DFT results

Calculations on MnCo2Zn intermetallic [No. 44] with DFT-r2SCAN yield a real part of the dielectric function at 633 nm of -0.80 and an imaginary part of the dielectric constant at a wavelength of 633 nm of 16.

With r²SCAN+rVV10, we obtain for Mn2AsTe2 [No. 166] a real part of the dielectric function at 633 nm of -5.4 and an imaginary part of the dielectric constant at a wavelength of 633 nm of 14.

With DFT-r2SCAN, we obtain for SrPd2Zn2 intermetallic [No. 139] a real part of the dielectric function at 633 nm of -10 and an imaginary part of the dielectric constant at a wavelength of 633 nm of 9.7.

With DFT-r2SCAN, we obtain for SrCaAuGa [Amm2] a real part of the dielectric function at 633 nm of -7.8 and an imaginary part of the dielectric constant at a wavelength of 633 nm of 10.

Calculations on ScZrGe (scandium zirconium germanide) [No. 139] with DFT-r2SCAN yield a real part of the dielectric function at 633 nm of 8.1 and an imaginary part of the dielectric constant at a wavelength of 633 nm of 20.

Calculations on Ta7Mo5 intermetallic [No. 65] with DFT-r2SCAN yield a real part of the dielectric function at 633 nm of -0.84 and an imaginary part of the dielectric constant at a wavelength of 633 nm of 22.

With DFT-r2SCAN, we obtain for Pd2Au2Zn intermetallic [No. 12] a real part of the dielectric function at 633 nm of -7.0 and an imaginary part of the dielectric constant at a wavelength of 633 nm of 14.

With DFT-r2SCAN, we obtain for Sc3Pd2 intermetallic [No. 127] a real part of the dielectric function at 633 nm of -6.3 and an imaginary part of the dielectric constant at a wavelength of 633 nm of 13.

Calculations on La2PS [No. 59] with r²SCAN+rVV10 yield a real part of the dielectric function at 633 nm of 4.6 and an imaginary part of the dielectric constant at a wavelength of 633 nm of 1.2.

With r²SCAN+rVV10, we obtain for BaMnC (barium manganese carbide) [No. 129] a real part of the dielectric function at 633 nm of -0.79 and an imaginary part of the dielectric constant at a wavelength of 633 nm of 10.

Calculations on Pd3AgGa2 intermetallic [No. 123] with DFT-r2SCAN yield a real part of the dielectric function at 633 nm of -7.6 and an imaginary part of the dielectric constant at a wavelength of 633 nm of 11.

With r²SCAN+rVV10, we obtain for HgBiSb (mercury bismuth antimonide) [No. 12] a real part of the dielectric function at 633 nm of -31 and an imaginary part of the dielectric constant at a wavelength of 633 nm of 9.7.

With r²SCAN+rVV10, we obtain for La4PTeS2 [No. 10] a real part of the dielectric function at 633 nm of 1.3 and an imaginary part of the dielectric constant at a wavelength of 633 nm of 1.9.

With DFT-r2SCAN, we obtain for Ca2Mg2Zn intermetallic [No. 15] a real part of the dielectric function at 633 nm of -14 and an imaginary part of the dielectric constant at a wavelength of 633 nm of 9.0.

With DFT-r2SCAN, we obtain for AgIn6Sn intermetallic [No. 2] a real part of the dielectric function at 633 nm of -27 and an imaginary part of the dielectric constant at a wavelength of 633 nm of 17.

With DFT-r2SCAN, we obtain for Ti3Ni2Ir2 [C2/m] a real part of the dielectric function at 633 nm of 6.1 and an imaginary part of the dielectric constant at a wavelength of 633 nm of 32.